DFT results

formula & symmetry & functional & largest lasting moment of a d shell in the paramagnet [μB] & largest instantaneous moment of a d shell [μB] \\
\hline
Ir2CoAl3 & P4/mmm & PBEsol+DMFT & 0.253 & 1.346 \\